| Crystal | Case | Functional | Remark | Result |
|---|---|---|---|---|
| an adlayer of CH3 on Al-terminated θ-CuAl2(001) | 1.46 nm² cell | rev-vdW-DF2 | not checked against measurements; the surface itself rearranges | E_ads per adsorbate at 4.1 nm⁻² (average, negative = bound) -2.28 eV; E_ads per adsorbate at 6.8 nm⁻² (average, negative = bound) -2.24 eV; E_ads per adsorbate at 8.9 nm⁻² (average, negative = bound) -2.11 eV |
| wurtzite GaN alloyed with Ca and Zr at 8.33% and 8.33% of the cation sites, respectively | (0001) film, biaxial strain ε = 0%, one Ga₄₀Ca₄Zr₄N₄₈ quasirandom cell, no domain walls | LDA | not checked against measurements | piezoelectric stress constant e33 1.20 C m⁻²; piezoelectric stress constant e31 -0.51 C m⁻²; piezoelectric stress constant e15 -0.35 C m⁻²; piezoelectric modulus e31,f of a laterally clamped film -0.97 C m⁻² |